Calculated properties

ZrSnTe3 in Fddd, temperature: 600, bands: hse06, carriers: holes, doping: 19 | AMSET without the carriers' screening of phonons (r2SCAN's bands fitted to HSE06's, with spin-orbit coupling) | thermoelectric power from AMSET for 10¹⁹ holes/cm³ at 600 K 415 uV/K | peak thermoelectric power factor (PF) for holes calculated with AMSET at 600 K 15.2 μW/(cm K²) | AMSET best-axis power factor S²σ at optimal hole doping at 600 K 21.9 μW/(cm K²) | ratio of the maximum p-type power factor along the best axis to the worst-axis power factor at the same carrier concentration (AMSET, 600 K) 3.0 | dimensionless figure of merit at 600 K, optimized over hole concentration, for an assumed phonon thermal conductivity 0.69
BaCd<sub>2</sub>Sb<sub>2</sub> (barium cadmium antimonide) in Pnma, orthorhombic, temperature: 300 | r2SCAN meta-GGA | LTC in the direction of easiest heat flow at 300 K from the phonon Boltzmann equation at the r2SCAN level 0.94 W m⁻¹ K⁻¹ | Tr(κ<sub>L</sub>)/3 of the isotopically pure material at 300 K (BTE, r2SCAN functional) 0.64 W m⁻¹ K⁻¹ | Γ<sub>4ph</sub>/Γ<sub>total</sub> of heat-carrying phonons at 300 K (r2SCAN, BTE) 12.5 % | MFP below which phonons contribute 50% of κ<sub>lat</sub> at 300 K (r²SCAN, BTE) 7.6 nm | lattice thermal conductivity κ<sub>a</sub> at 300 K from r2SCAN BTE calculations 0.45 W m⁻¹ K⁻¹ | lattice thermal conductivity along the b axis at 300 K (BTE, r2SCAN) 0.94 W m⁻¹ K⁻¹